{"formula": "VFeAs2", "sg": "Pmc21", "xc": "r²SCAN", "net spin moment [μB/atom]": 0.00}
{"formula": "Na2Mn2TiSe6", "sg": "C2/m", "xc": "r²SCAN", "net spin moment [μB/atom]": 0.00}
{"formula": "AlGa3La3", "sg": "No. 12", "xc": "r²SCAN", "net spin moment [μB/atom]": 0.13}
{"formula": "CoZnMg6O8", "sg": "No. 123", "xc": "r2SCAN+U", "net spin moment [μB/atom]": 0.00}
{"formula": "Rb3CuNi2F9", "sg": "C2/m", "xc": "r2SCAN+U", "net spin moment [μB/atom]": 0.00}
{"formula": "Y2GdSbO7", "sg": "No. 63", "xc": "r²SCAN", "net spin moment [μB/atom]": 0.00}
{"formula": "Ni7CaO12", "sg": "No. 204", "xc": "r2SCAN+U", "net spin moment [μB/atom]": 0.30}
{"formula": "Pu5YP6", "sg": "No. 12", "xc": "r²SCAN", "net spin moment [μB/atom]": 2.07}